Computed values

LaZrN2 (R-3m), biaxially strained by +2.25% in the (0001) plane, cell otherwise fixed | SG4 | DOS within ~0.2 eV of EF 0.271 states/eV per atom | Fermi-surface average of vF 7.383 10⁵ m/s | elastic strain energy 17.43 meV atom⁻¹ | average in-plane stress (σxx + σyy)/2 (tensile > 0) 8.590 GPa
CrCo5 (Cmmm) | PBEsol (remark: doubtful) | DOS within ~0.2 eV of EF 1.335 states/eV per atom | spin polarisation near the Fermi level -36.01 % | largest on-site spin moment 1.503 μ_B
ZnSnS (P3m1), on the lattice of HgSnS | PBEsol | DOS within ~0.2 eV of EF 0.351 states/eV per atom | Fermi-surface average of vF 6.621 10⁵ m/s
HfSn2 (Cmcm) | optB88-vdW (remark: doubtful) | DOS within ~0.2 eV of EF 0.353 states/eV per atom
TiRhCo2 (P4/mmm) | r²SCAN+SOC (remark: doubtful: a missing or small moment may come from starting with too little spin, or none) | DOS within ~0.2 eV of EF 1.056 states/eV per atom
WHfTe4 (Cm), constrained to the WVTe4 lattice | rVV10 | DOS within ~0.2 eV of EF 0.623 states/eV per atom
CeIrAl4Ga2 (P4/mmm), [110], [001] shear strain component = +6.75% | optB88-vdW | DOS within ~0.2 eV of EF 1.033 states/eV per atom
BaGdGe2 (Cmcm) | HSE12s | DOS within ~0.2 eV of EF 0.412 states/eV per atom | spin polarisation near the Fermi level 36.73 % | largest on-site spin moment 7.212 μ_B